Computed values

crystal  space group  method  remark  orientationally averaged effective hole mass (harmonic average) [m0]
Nb<sub>4</sub>AgLuO<sub>12</sub>  P-1, no. 2  vdW-DF-C09  doubtful  5.774